First-principles data

compound & system & functional & remark & result \\
\hline
monoclinic hafnium dioxide & Ti at the Hf position neighboring an interstitial H atom, charge 0, spin 1/2, about C1 symmetry, nucleus: Ti with 7 O at 2.08 to 2.20 Å and 1 H at 2.20 Å, part of the defect and with the most spin & HSE & transition-metal guests' couplings missed their lab check; much of the isotropic part may be the PAW potential's error; the orbital term is left out, and may be large & ⁴⁷Ti isotropic hyperfine coupling constant 44.8 MHz \\
amorphous InGaZnO4 of low density (5.24 g/cm³) & O atom (neighbours Zn at 2.07 Å (which has 4 O), Zn at 2.07 Å (4 O), In at 2.09 Å (4 O), In at 2.21 Å (5 O); 2.73 Å from the defect) at an O vacancy (charge +2; the missing O was bonded to 2 In, 1 Ga and 1 Zn; nearest metals Zn at 1.9 Å, Ga at 2.0 Å, In at 2.3 Å, In at 3.1 Å and In at 3.6 Å) & HSE06 on r²SCAN geometries & such values missed their lab check; a learned potential made the glass; includes a lasting rearrangement of the glass; the sign means little, as η is near 1 & C_Q(¹⁷O) -2.51 MHz; η$_{Q}$ 0.94 \\
the hcp Ru(10-10) / 3.5 O atoms per nm² / hcp Ru(10-10) junction & listed from the bottom up, close-packed rows parallel & r²SCAN & an idealized interface & average Bader charge of O atoms in the interlayer -0.87 e; minimum O-Ru distance 1.93 angstrom \\
SiO$_{2}$(101) surface (α-cristobalite) bearing 4.9 OH/nm² as single silanols & reaction O-SiH(NMe2)2* + H2O + H2O → O-SiH(NMe2)(OH)* + HNMe2 + H2O (co-reactant's ligand exchange; following O-H* + SiH(NMe2)3 → O-SiH(NMe2)2* + HNMe2; the grafted Si is bonded to one O of the surface), 1.63 nm² surface cell & transition-state theory on r²SCAN+rVV10 & this method missed its lab check on barriers; the products lie above the transition state & log k (base 10, s⁻¹) referenced to the adsorbed state, T = 100 °C -2.4; log k (base 10, s⁻¹) referenced to the adsorbed state, T = 200 °C 0.3; log k (base 10, s⁻¹) referenced to the adsorbed state, T = 300 °C 2.1; log k (base 10, s⁻¹) referenced to the adsorbed state, T = 400 °C 3.3 \\
intermediate (INT) along the aqueous-phase pathway for B–O bond breaking by F⁻ in the B(OH)$_{2}$-OB(OH)$_{2}$ cluster model of B$_{2}$O$_{3}$ & 3 further explicit waters, etchant at 1 mol/L, associative path; at this point: adduct & ωB97M-V/SMD//B3LYP-D4 & - & B–O(leaving group) Wiberg bond index 0.70; IAO charge on the central B atom 0.95 e; IAO partial charge of the leaving oxygen atom -0.77 e; B–F Wiberg index for the newly created bond 0.69 \\
bare wurtzite ZnO(10-10) & ordered monolayer of the phosphonic acid C8H19O3P (R-PO(OH)2 → RPO3H* + H*, R = octyl, H* on a surface anion), 1-molecule cell, 2.98 molecules/nm² & rev-vdW-DF2 & - & no. of gauche bonds in tails 0 per cell; ⟨N$_{bonds}$⟩ (molecule–surface) 2 per molecule; average O–Zn bond length (molecule–surface) 1.96 angstrom \\
O-site N dopant in amorphous InGaZnO (In/Ga/Zn = 1/4/1) & charge +1, as N bonded to an O, with O bonded to Ga at 1.89 Å, Zn at 1.98 Å, and N bonded to Ga at 1.97 Å, Ga at 2.17 Å, In at 2.27 Å & r²SCAN & a learned potential made the glass & d_O-N 1.536 angstrom; largest harmonic vibrational wavenumber with only the defect atoms free to move 731 cm^-1; Bader effective charge of that O -0.91 e; Bader effective charge of that N -0.88 e \\
the reaction CH3CO* → CH3C* + O* on Pt(111) & - & harmonic transition-state theory on RPBE//rev-vdW-DF2 & - & base-10 logarithm of the forward reaction rate constant in s⁻¹ at 200 °C -11.2; base-10 logarithm of the forward reaction rate constant in s⁻¹ at 300 °C -7.1; base-10 logarithm of the forward reaction rate constant in s⁻¹ at 400 °C -4.2; log10(k$_{rev}$/s⁻¹) at 300 °C, per site at unit coverages -1.8 \\